Simulation summary

At the DFT (r2SCAN) level, Sr₂ZnNAs in P2₁/m, no. 11 shows a mean distance from the Sr site to its first shell of neighbours of 2.649 Å. According to hybrid DFT (HSE06), tristrontium aluminate in I4/mmm, no. 139 (at 6 GPa) (remark: doubtful: the result may have an error that comes from the set-up or the analysis) has a mean distance from the Sr site to its first shell of neighbours of 2.496 Å. According to DFT (r2SCAN), strontium nitride in C2/m, no. 12 has a mean distance from the Sr site to its first shell of neighbours of 2.709 Å.